DFT results

GaAs (F-43m) with Zr on 1.56% of the Ga sites (3.4×10²⁰ cm⁻³) (periodic array of neutral dopants, at the undoped r2SCAN lattice, no spin-orbit coupling) was studied in DFT-r2SCAN (remark: not checked against measurements; dopant states pin the Fermi level, so the carrier count is an estimate), where its centroid of the minority-spin Zr d resonance in the conduction band, measured from the valence band maximum equals 1.76 eV, its lower band edge of the minority-spin Zr d states inside the conduction band, above EV equals 1.60 eV, its upper edge of the minority-spin Zr d resonance in the conduction band relative to the VBM equals 1.90 eV, its degree of filling of the minority-spin zirconium d impurity level lying in the conduction band equals 0.0 % and its Zr weight of the minority-spin Zr d level in the CB equals 49 %.